Calculated properties

[r2SCAN on r2SCAN+rVV10 geometries] dehydrated amorphous SiO2 with strained, exposed Si sites and 1.4 free OH/nm², surface Si atom (bonded to 4 O, and to N of the adsorbate; 1.0 Å below the adsorbate-free surface's top heavy atom) beside intact adsorbed Zr(NMe2)4, coverage 0.69 × 10¹⁴ cm⁻² (remark: one small patch, and a learned potential made the glass; the surface is metastable, as it has a lower form): Bader charge on Si in the ground state = 3.19 e, Bader charge on core-ionised Si, counting the hole's positive charge = 3.25 e
[r2SCAN on r2SCAN+rVV10 geometries] adsorbate-free Si(111) (2×2) surface with adatoms and rest atoms, surface Si atom (bonded to 4 Si; 2.1 Å below the adsorbate-free surface's top heavy atom; one of 2 alike) beside reacted HF (split into F (on Si) and H (on Si)), coverage 0.65 × 10¹⁴ cm⁻² (remark: the real surface's full reconstruction is left out; other products may be lower): Bader charge on Si in the ground state = -0.09 e, Bader charge on core-ionised Si, counting the hole's positive charge = -1.48 e, highest minus lowest initial-state Si 2p3/2 core-level shift (CLS) among like atoms = 0.15 eV